Simulation summary

We ran HSE06 on BaSiCl₆ (Fm3̄m) and found that its formation energy per atom is -1.59 eV per atom.

We ran mBEEF on NaLuRhSb (P4̄3m) (remark: doubtful: it includes the strain energy of another functional's geometry) and found that its formation energy per atom is -0.50 eV per atom.

When Sc₃Li₄ (I4/mmm) is calculated with MS-PBEl (remark: doubtful: it includes the strain energy of another functional's geometry), the formation energy per atom is 0.13 eV per atom.

When Ba₂Zr₂N₅ (P4/mmm) is calculated with PBEsol, the formation energy per atom is -0.90 eV per atom.

When Sr₂IrPt₃Al₄ (P4̄m2) is calculated with PBEsol, the formation energy per atom is -0.90 eV per atom.

We ran PBEsol on PtCu₅ (P2/m) and found that its formation energy per atom is -0.07 eV per atom.

We ran HSE06 on ScPtCuIn (F-43m) and found that its formation energy per atom is -0.79 eV per atom.

We ran r²SCAN-L on ScAuV₂O₇ (C2) and found that its formation energy per atom is -2.42 eV per atom.

We ran BEEF-vdW on MoTa₂Se₄ (C2/m) (remark: doubtful: it includes the strain energy of another functional's geometry) and found that its formation energy per atom is -0.50 eV per atom.

When YCrB₄ (Cmmm) is calculated with RPA@r²SCAN, the formation energy per atom is -0.71 eV per atom.

When HfCuSn (P63mc) is calculated with PBEsol, the formation energy per atom is -0.33 eV per atom.

We ran SevenNet-l3i5 (machine-learned potential) on C₆H₃I₂NSe₃ (P1̄) (remark: doubtful: it includes the strain energy of another functional's geometry) and found that its formation energy per atom is 0.20 eV per atom.

When Nb₃WAl₂C₂ (P3m1) is calculated with LDA (remark: doubtful: it includes the strain energy of another functional's geometry), the formation energy per atom is -0.46 eV per atom.

We ran LDA on Ag₂CuSiO₄ (I4̄) (remark: doubtful: it includes the strain energy of another functional's geometry) and found that its formation energy per atom is -1.30 eV per atom.

We ran HSE06 on Sr₂Cu₂HgO₂Se₂ (I4/mmm) (remark: doubtful: it includes the strain energy of another functional's geometry) and found that its formation energy per atom is -1.21 eV per atom.

We ran PBEsol on Ta₃Co₂Ga₃ (P6̄2m) and found that its formation energy per atom is -0.25 eV per atom.